{"compound": "CsCl-type AuY", "method": "GGA-PBEsol", "density of states within about 0.2 eV of the Fermi level [states/eV per atom]": 0.608, "mean Fermi velocity [10⁵ m/s]": 6.092, "shear modulus (Hill average) [GPa]": 32.61, "Young's modulus (Hill average) [GPa]": 87.91, "elastic constant C11 [GPa]": 131.5, "elastic constant C12 [GPa]": 78.69}
{"compound": "HgLi3", "space_group": "I4/mmm", "method": "r²SCAN", "mean Fermi velocity [10⁵ m/s]": 8.285}
{"compound": "Sc2In2AlN5", "space_group": "Cm", "method": "MS2", "hole mass (harmonic mean over directions) [m_e]": 0.704}
{"compound": "ordered W₀.₅Mo₀.₅N", "space_group": "No. 25", "system": "under uniaxial strain of +1.5% in the [010] direction", "method": "r²SCAN", "lowest optical phonon at the zone centre (negative if imaginary) [cm⁻¹]": 87.92}